With r2SCAN meta-GGA, we obtain for Sr3Pd4P4 (space group Immm) a net magnetic moment of 0.00 μB/atom.
With r2SCAN meta-GGA, we obtain for a (10-2) slab of triclinic Mg2B2O5 a surface energy of 0.60 J/m2.
Calculations on Hf2GeC MAX phase with r2SCAN meta-GGA yield a bulk modulus of 165 GPa.
With r2SCAN meta-GGA, we obtain for Pr2BeSb4 (space group P-4m2) a density of 6.89 g/cm³, an energy above competing phases of 6 meV/atom and a states at Fermi level of 0.33 per eV per atom.
With r2SCAN+rVV10, we obtain for LaSnBi (space group Cmcm) a shear modulus of 35 GPa and a Young's modulus of 88 GPa.
With r2SCAN meta-GGA, we obtain for Y2Mo2C3 (space group C2/m) a bulk modulus of 165 GPa.
With HSE06 hybrid DFT, we obtain for CaAl2Sb2O7 (space group R32) a volume of 15.3 Å³/atom.
Calculations on CdGeP2 chalcopyrite with an optimally tuned hybrid (PBE-based) yield a tuned share of exact exchange at short range of 19.4 % and a spread of the Wannier function that it's tuned on of 4.09 Å².
With r2SCAN meta-GGA, we obtain for LaCu4AsP2 (space group P4/nmm) a volume of 15.9 Å³/atom.
With r2SCAN meta-GGA, we obtain for UB12 (space group Fm-3m) a formation energy of -0.28 eV/atom. In the lab, UB12 (Fm-3m) shows a formation enthalpy of -433.2 kJ/mol, or -0.3454 eV/atom (298 K).
With r2SCAN meta-GGA, we obtain for pseudobrookite-type Sc2TiO5 an electronic permittivity by r2SCAN of 4.44.
With r2SCAN meta-GGA, we obtain for La3ZnSi3 (space group Cmcm) a bulk modulus of 64 GPa.
Calculations on the (111) surface of Nb3Zn3N (space group Fd-3m) with r2SCAN+rVV10 yield a surface energy of 2.43 J/m2.
With r2SCAN meta-GGA, we obtain for BaIrGa3 (space group Cmcm) a density of 8.11 g/cm³, an energy above competing phases of 63 meV/atom, a cohesive energy of 4.06 eV/atom and a states at Fermi level of 0.40 per eV per atom.
With r2SCAN meta-GGA, we obtain for TiMoSi (space group Pnma) a bulk modulus of 195 GPa.
Calculations on LaAg2Al2 (space group P4/nmm) with r2SCAN meta-GGA yield a formation energy of -0.38 eV/atom.